Calculations on the gas-phase dissociative ionization e⁻ + FeH(CO) → FeH⁺ + CO + 2 e⁻ with PBE0-D3(BJ)//ωB97X-D3(BJ) (remark: not checked against measurements) yield a reaction threshold energy from thermochemistry at 0 K of 9.07 eV.